rev-vdW-DF2 predicts that CH3CHC(O)CHCCC/Ir(211) (remark: this method missed its lab check) has a formation energy E_f with respect to gaseous CH4, H2O and H2 of 6.84 eV. PBEsol ΔSCF on r²SCAN+rVV10 geometries predicts that an S atom (in a molecule with no bond to the surface; bonded to 3 O and C) of intact adsorbed MeSO3H on am-SiO2 with a surface concentration of 4.1 Si-CH3 moieties per nm² (θ = 0.69 nm⁻²) (remark: its lab check passed, but had no case like this; one small patch, and a learned potential made the glass) has a S 2p3/2 core-level binding energy (CLBE, from the surface's pre-adsorption vacuum level, aligned to one measured peak) of 172.88 eV. PBEsol predicts that diffusion of interstitial hydrogen in MgO (path: the lowest for long-range travel, charge -1) (remark: not checked against measurements) has a migration energy of 0.84 eV, a migration volume (positive if pressure raises the barrier) of 3.3 Å^3, a dE_m/dε for in-plane biaxial strain, (001) plane (ε > 0 in tension, min. over orientations) of -206 meV/%, a highest slope of migration energy vs. tensile biaxial strain in the (001) plane among hop orientations of 37 meV/%, a smallest signed change in migration barrier per unit tensile strain over all orientations, uniaxial stress along [110] of -143 meV/% and an upper limit over orientations of the slope of hopping barrier versus tensile strain, uniaxial loading along [110] of 17 meV/%. r²SCAN+rVV10 predicts that AlMe3 adsorbed on Cu(100), with half a layer of Cl in fourfold hollows (c(2×2)) (0.99 intact molecules per nm²) has a shortest bond from adsorbate Al to surface Cl of 2.75 Å.